DFT results

crystal; symmetry; case; theory; remark; result
first intermediate in the aqueous cleavage of the Ge-Si bond of Ge(SiH3)(OH)2-SiH3 (a cluster model of SiGe) by HF with H3O⁺; -; "3 further explicit waters, etchant at 1 mol/L, its parts already together, associative path; at this point: adduct"; B3LYP-D4/C-PCM; -; "Ge–Si distance to the leaving group 2.403 Å; germanium–fluorine distance in the new bond 1.859 Å; angle between the newly bound group and the leaving group at the reaction center 99 degrees"
SiCl4 adsorbate on a clean AlN(10-10) substrate; -; coverage 1.08 per nm², reacted: split into SiCl3 (on Al and N) and Cl (on Al), 1 Si-Cl bond opened; ωB97M-V//r²SCAN+rVV10; "not checked against measurements; other products may be lower"; reactive adsorption energy relative to the gas-phase molecule (negative = exothermic) -3.74 eV
L12 Zr3Al(111) with a flat, clean surface; -; primitive surface cell; r²SCAN + Boltzmann transport; "this method missed its lab check on pure metals; a lower electronic state was found but not used"; "1 - p (0 for a specular surface) 0.870; one surface's contribution to (ρ − ρ0)d in a thick film 21.67 μΩ cm nm; 1 - p, unrelaxed (0 for a specular surface) 0.870; Δρ·d per surface, thick-film limit, p = 0 24.90 μΩ cm nm"
single Cl-for-O substitution in an amorphous oxide with cation composition In:Ga:Zn = 3:2:1; -; at an O site originally bonded to Ga at 1.84 Å, In at 2.08 Å, In at 2.11 Å, Fermi level at the conduction band minimum, against ½Cl2 and ½O2; HISS; "a learned potential made the glass; not checked against measurements; one site in one model"; E_form, charge state +1 2.22 eV
a-Si3N4 surface bearing 4.3 NH2 groups and 4.3 NH groups per nm²; -; "RuO4 adsorbed on a full inhibitor layer of hexafluoroacetylacetone (enol) (bound by Hhfac + NH2* → C5HO2F6* + NH3; 1.7 per nm²), 1.16 nm² cell, gas at 10 Pa"; transition-state theory on rev-vdW-DF2//r²SCAN+rVV10; "not checked against measurements; one patch of a glass that a learned potential made; the slab has a lower form; with estimated vibrations"; log10(equilibrium coverage) of the molecularly adsorbed species at 250 °C, as a fraction of sites and with reactions neglected -8.8
reduced-density amorphous InGaZnO4 (ρ = 5.53 g cm⁻³); -; "Zn atom (bonded to 4 O; 2.47 Å from the defect) at an O vacancy holding one H (charge -1; as H on metal; the missing O was bonded to 1 Ga and 2 Zn; nearest metals Zn at 1.8 Å, Zn at 2.5 Å, Ga at 2.7 Å, Zn at 3.4 Å and Ga at 3.8 Å)"; LAK on r²SCAN geometries; "such values missed their lab check; a learned potential made the glass; metals trap two of the electrons, and in HSE06 such forms are almost never as stable as charge +1"; nuclear quadrupole coupling constant C_Q of ⁶⁷Zn -34.9 MHz
a-HfO2 (6.7 OH/nm²); -; "tricarbonyl(trimethylenemethane)ruthenium adsorbed on a full inhibitor layer of acetylacetone (enol) (bound by Hacac + OH* → C5H7O2* + H2O; 3.3 per nm²), 1.19 nm² cell, gas at 10 Pa"; transition-state theory on ωB97M-V//r²SCAN+rVV10; "not checked against measurements; one patch of a glass that a learned potential made; with estimated vibrations"; log10(equilibrium coverage) of the molecularly adsorbed species at 250 °C, as a fraction of sites and with reactions neglected -8.6
tetraboron carbide; Cm; Si_i; HSE06; -; "minimum Si–C interatomic distance in charge state +4 1.83 Å; minimum Si–C interatomic distance in charge state +2 1.91 Å; minimum Si–B interatomic distance in charge state -1 1.83 Å"
gaseous TaH5; -; -; PBE0-D3(BJ); -; "electric dipole moment 1.72 D; HOMO level -8.74 eV; calculated E_gap (HOMO-LUMO) 5.83 eV; zero-point vibrational energy 83.4 kJ/mol; S°(298 K) 261 J/(mol K); strongest IR band position (harmonic) 1911 cm⁻¹"
gas-phase reaction BMe2(OMe) → BMe(OMe) + Me; -; -; a collision-limit estimate on ωB97M(2)//PBE0-D3(BJ); not checked against measurements; "log₁₀ of the upper-bound high-pressure-limit rate coefficient in s⁻¹ at 200 °C -29.2; log₁₀ of the upper-bound high-pressure-limit rate coefficient in s⁻¹ at 300 °C -20.9; log₁₀ of the upper-bound high-pressure-limit rate coefficient in s⁻¹ at 400 °C -15.0"
wurtzite Al0.75Sc0.25N with Ga on 8.33% of the cation sites; -; (0001) film at +3% biaxial strain, one quasi-random Al32Sc12Ga4N48 cell; HSE06 on r²SCAN+rVV10 geometries; this method missed its lab check; calculated band gap (counting any defect levels) 4.18 eV
substitutional Pt at the Si site 4.2 Å below the Ru/Si-terminated CsCl-type RuSi(110) surface; -; -; rev-vdW-DF2; this method missed its lab check on pure metals; formation energy of substitutional Pt on the Si site (referenced to the elemental solids) 2.51 eV
lone ruthenium adatom on suspended monolayer graphene with a carbon monovacancy; -; where it lands; r²SCAN+rVV10; -; "Bader charge of Ru 0.62 e; atomic moment of ruthenium by Hirshfeld analysis 0.00 μ_B; net magnetic moment (spin) 0 μ_B; nearest-neighbor Ru–C distance 1.87 Å"
GeSi3; P-4m2; Ir_Si, an ordered alloy, on the 1c site with 4 Si neighbours at a mean 2.36 Å; HSE06; this method missed its lab check on levels; zero-phonon line for electron capture in charge state +1 0.47 eV
Al(N(CH3)2)(EtCp) adsorbed on Al-terminated RuAl(100); -; -; r²SCAN+rVV10//rev-vdW-DF2; the same calculation in rev-vdW-DF2 missed its lab check; formation energy referenced to solid Al and gas-phase CH4, NH3 and H2 7.92 eV
dehydrated amorphous SiO2 with 1.4 free OH groups per nm² and strained, exposed Si atoms; -; reaction O-H* + Ge2H6 → O-GeH2(GeH3)* + H2, 1.45 nm² cell, gas at 10 Pa; transition-state theory on rev-vdW-DF2//r²SCAN+rVV10; "this method missed its lab check on sticking probabilities; one patch of a glass that a learned potential made; the slab has a lower form; with estimated vibrations"; common logarithm of the forward reaction rate coefficient (per second, from the adsorbed state) at 250 °C -6.1
gaseous GeF; -; name: fluorogermylidyne radical; PBE0-D3(BJ)//ωB97X-D3(BJ); not checked against measurements; "VIE 7.66 eV; adiabatic IP 7.57 eV; electron affinity (vertical) 0.97 eV; adiabatic electron affinity EA_ad 1.04 eV; E(neutral) − E(anion) at the anion's equilibrium geometry 1.12 eV"
amorphous In-Sn oxide (In:Sn = 1:1); -; -; HSE06; "a learned potential made the glass; not checked against measurements"; "In contribution to the conduction band minimum 23 %; Sn contribution to the conduction band minimum 23 %; O contribution to the conduction band minimum 54 %"
gaseous Rh(CO)3(NO); -; name: tricarbonyl(nitrosyl)rhodium; ωB97M-V//ωB97X-D3(BJ); -; "Rh 4d character of the vertically ionized orbital 44 %; O 2p character of the vertically ionized orbital 20 %; N 2p character of the vertically ionized orbital 12 %; C 2s character of the vertically ionized orbital 11 %; C 2p character of the vertically ionized orbital 10 %; proportion of the orbital losing an electron on vertical ionization that is not described by the free atoms' occupied shells 4 %"
non-crystalline Si2N2O; -; reaction Si-O + NH3 → Si-NH2 + H-O of one molecule with one Si-O bond, at one 1.63 Å bond picked for a low transition state, with the attacked Si bonded to 3 O and 1 N, and the leaving O to 2 Si at an angle of 122° to the bond; r²SCAN+rVV10; "barely checked against measurements; a learned potential made the glass; probably about 0.2 eV too low, to judge by coupled cluster on molecules; the attacked bond doesn't fully break"; "barrier height ΔE‡ relative to the infinitely separated molecule and glass 0.42 eV; ΔE‡ relative to the molecule's lowest minimum beside the bond 1.46 eV"
gas-phase dissociative ionization e⁻ + tBuBr → tBu + Br⁺ + 2 e⁻; -; parent molecule: tert-butyl bromide; PBE0-D3(BJ)//ωB97X-D3(BJ); -; thermodynamic threshold (T = 0 K) 14.59 eV
WOCl3 + HCl abstraction channel of the gas-phase H + WOCl4 reaction; -; -; transition-state theory with Eckart tunneling on PBE0-D3(BJ)//ωB97X-D3(BJ); "not checked against measurements; strong spin-orbit coupling is left out"; "log10 of the high-pressure-limit rate constant (cm³ molecule⁻¹ s⁻¹) at 100 °C -10.0; log10 of the high-pressure-limit rate constant (cm³ molecule⁻¹ s⁻¹) at 200 °C -10.0; log10 of the high-pressure-limit rate constant (cm³ molecule⁻¹ s⁻¹) at 300 °C -9.9; log10 of the high-pressure-limit rate constant (cm³ molecule⁻¹ s⁻¹) at 400 °C -9.9"
carbon; Fd-3m; extrinsic SF on (111), repeated every 51 Å; HSE06 on r²SCAN geometries; a shift away from the gap comes only from the repetition; "calculated band gap reduction 0.001 eV; valence band edge shift with respect to the perfect crystal 0.037 eV; ΔEc relative to the perfect crystal (positive = higher in energy) 0.035 eV"
substrate-free ZrO2 film 2 cation layers thick, cut parallel to the (111) plane of the monoclinic P21/c crystal; -; bare; HSE06 on r²SCAN+rVV10 geometries; not checked against measurements; "surface energy γ (mean of both faces) 1.22 J/m^2; E − E(bulk monoclinic P21/c) 941.3 meV per cation; magnitude of the vacuum-level offset between the two faces 0.00 eV"